DFT results

With harmonic transition-state theory on r2SCAN+rVV10//rev-vdW-DF2, we obtain for splitting of MoO2(C2H4)F* into co-products MoO2F* and C2H4* on the (110) face of molybdenum (remark: the same calculation in rev-vdW-DF2 missed its lab check on barriers) a log10 of the forward rate constant in s⁻¹ at 200 °C of 7.2, a log10 of the forward rate constant in s⁻¹ at 300 °C of 8.4, a log10 of the forward rate constant in s⁻¹ at 400 °C of 9.1 and a log10(k_rev/s⁻¹) at 300 °C, per site at unit coverages of 5.5.

With harmonic transition-state theory on RPBE//rev-vdW-DF2, we obtain for the reaction SiF2I2* → SiF2I* + I* on Si-terminated Mo3Si(110) (remark: the barrier may be too low, as DFT didn't follow the whole path) a log10 of the forward rate constant in s⁻¹ at 200 °C of 12.2, a log10 of the forward rate constant in s⁻¹ at 300 °C of 12.2, a log10 of the forward rate constant in s⁻¹ at 400 °C of 12.2, a log10(k_rev/s⁻¹) at 300 °C, per site at unit coverages of 5.8 and a log10 of the reactive uptake coefficient per gas-surface collision at T = 300 °C of -0.8.

With harmonic transition-state theory on RPBE//rev-vdW-DF2, we obtain for the dissociation of adsorbed HCOO into adsorbed CO2 and H on Rh(111) a log10 of the forward rate constant in s⁻¹ at 200 °C of 3.7, a log10 of the forward rate constant in s⁻¹ at 300 °C of 5.4, a log10 of the forward rate constant in s⁻¹ at 400 °C of 6.5 and a log10(k_rev/s⁻¹) at 300 °C, per site at unit coverages of -0.3.

Calculations on CCC* → C2* + C* on Ru(0001) with harmonic transition-state theory on optB88-vdW//rev-vdW-DF2 (remark: the same calculation in rev-vdW-DF2 missed its lab check on barriers; only an estimate, as no saddle converged) yield a log10 of the forward rate constant in s⁻¹ at 200 °C of -1.1, a log10 of the forward rate constant in s⁻¹ at 300 °C of 1.4, a log10 of the forward rate constant in s⁻¹ at 400 °C of 3.1 and a log10(k_rev/s⁻¹) at 300 °C, per site at unit coverages of -0.9.